Simulation summary

rhombohedral LiBiSSe (R3m) was studied in GGA-PBEsol, where its shear modulus (Hill average) equals 25.32 GPa, its Young's modulus (Hill average) equals 63.62 GPa, its elastic constant C11 equals 89.45 GPa, its elastic constant C12 equals 29.64 GPa and its elastic constant C13 equals 24.67 GPa.
monoclinic CaPb4Se3S2 (Cm) was studied in HSE, where its calculated band gap equals 1.48 eV.
Within HSE, orthorhombic Cd2AlPN4 (Pmn21) is found to have a volume of 12.0 Å³/atom.
Within PET-OMAD-S (machine-learned potential), orthorhombic Mg3MoP4 (Pmn21) is found to have a lowest optical phonon at the zone centre (negative if imaginary) of 48.37 cm⁻¹.
tetragonal CoCu8 (I4/mmm) (fixed CoNi8 cell) was studied in HISS, where its density of states within about 0.2 eV of the Fermi level equals 0.218 states/eV per atom, its spin polarisation near the Fermi level equals -3.04 % and its largest spin moment on one atom equals 1.951 μB.
Within HSE03, cubic Si4GeC3 (P-43m) is found to have a density of states within about 0.2 eV of the Fermi level of 0.083 states/eV per atom.
trigonal WTi3N4 (P3m1) was studied in HSE, where its lowest optical phonon at the zone centre (negative if imaginary) equals 65.27 cm⁻¹.
Within RPA@r2SCAN, hexagonal MgGa2 (P6/mmm) is found to have an energy of formation of -0.09 eV/atom. In the lab, MgGa2 (phase not stated) shows a formation enthalpy of -34.2 kJ/mol (referred to solid Mg and solid Ga).
Within PET-OMat-S (machine-learned potential), monoclinic AgSbSe (C2/m) is found to have a shear modulus (Hill average) of 11.25 GPa, a Young's modulus (Hill average) of 29.88 GPa, a Poisson's ratio (Hill average) of 0.328, a longitudinal speed of sound in a polycrystal of 2.619 km/s, a transverse speed of sound in a polycrystal of 1.325 km/s and an elastic Debye temperature of 148.0 K.
Within HSE, orthorhombic CuPtSn8 (C222) is found to have a volume of 23.9 Å³/atom.
monoclinic SnFBr (C2/m) (at 8 GPa) was studied in LDA, where its volume equals 17.9 Å³/atom.
Within HISS, Heusler LiPd2Si is found to have a calculated band gap of 0.00 eV.
Within r²SCAN, rhombohedral Ba2NI (R-3m) is found to have a calculated band gap of 1.34 eV.
Within mBEEF, orthorhombic Mn2PtB2 (Cmmm) is found to have an energy of formation of -0.42 eV/atom.
Within PET-OMAD-S (machine-learned potential), GaAl3B2Sb6 (P3m1) is found to have a volume of 25.0 Å³/atom.
rock-salt barium telluride (Fm-3m) (at 0.5 GPa) was studied in BLYP, where its mean electron mass equals 0.37 m_e.
Ag2CuAl (P2/m) was studied in GGA-PBEsol, where its Poisson's ratio (Hill average) equals 0.362, its longitudinal speed of sound in a polycrystal equals 4.582 km/s, its transverse speed of sound in a polycrystal equals 2.130 km/s and its elastic Debye temperature equals 289.6 K.
orthorhombic lanthanum gallate ([001]–[010] shear strain: +1.5%) was studied in HSE, where its mean distance to the nearest neighbour equals 2.063 Å, its shortest distance from Ga to its first shell of neighbours equals 1.975 Å and its longest distance from Ga to its first shell of neighbours equals 1.993 Å.
Within HISS, tetragonal NbPt (P4/mmm) is found to have a lowest optical phonon at the zone centre (negative if imaginary) of 149.2 cm⁻¹.
rhombohedral Mg2CdZn2Te5 (R3m) was studied in GGA-PBEsol, where its volume equals 31.3 Å³/atom.
Within r²SCAN, monoclinic Al2InBNP3 (Cm) (remark: doubtful: the gap is so narrow that the bands may be inverted) is found to have a mean electron mass of 0.12 m_e.
tetragonal palladium silicide (I4/mmm) was studied in PET-OMAD-S (machine-learned potential), where its shear modulus (Hill average) equals 42.98 GPa, its Young's modulus (Hill average) equals 119.1 GPa, its Poisson's ratio (Hill average) equals 0.386, its longitudinal speed of sound in a polycrystal equals 4.887 km/s, its transverse speed of sound in a polycrystal equals 2.106 km/s and its elastic Debye temperature equals 295.6 K. Experiment gives Pd2Si (P-62m) a Debye temperature of 337 K (calorimetric, low-temperature specific heat).
Within r²SCAN, orthorhombic GaAl2Sb3 (Immm) is found to have a volume of 23.1 Å³/atom.
Within r2SCANh, rhombohedral ScAlN2 (R-3m) (uniaxially strained by -2.4% along [11-20], zero transverse strain) is found to have a calculated smallest direct gap of 3.728 eV.
hexagonal W2C3 (P63/mmc) was studied in r2SCAN+D3(BJ), where its energy of formation equals 0.51 eV/atom.
SrPbSSe (P4/mmm) was studied in LDA, where its energy of formation equals -1.38 eV/atom.
Within r²SCAN, monoclinic Cu2Al2SeSTe2 (C2) (uniaxial [010] strain of -1.5%) is found to have an energy relative to the unstrained cell of 0.812 meV/atom and a uniaxial stress, positive in tension of -0.729 GPa.
Within r²SCAN, monoclinic Li2CdGeSe2Te2 (C2) is found to have a volume of 27.6 Å³/atom.
Within PET-MAD-S 1.6+D3(BJ) (machine-learned potential), monoclinic Cs2RbTlF4 (P2/m) is found to have an energy of formation of -2.66 eV/atom.
Within sX-LDA, rhombohedral Al3B4N7 (R3m) (at 2.5 GPa) is found to have a calculated smallest direct gap of 5.176 eV.
Within LDA, rhombohedral AsSeBr (R3m) is found to have an energy of formation of -0.43 eV/atom.
Within GGA-PBEsol, monoclinic Rb3LaF6 (C2/m) is found to have an energy of formation of -3.26 eV/atom.